First-principles data

YNiP (space group P63/mmc) by r2SCAN → ε_2^inter(0.5 eV) 28, ε_2^inter(0.75 eV) 21, ε_2^inter(1 eV) 16, ε_2^inter(1.25 eV) 12, ε_2^inter(1.5 eV) 15, ε_2^inter(2 eV) 8.8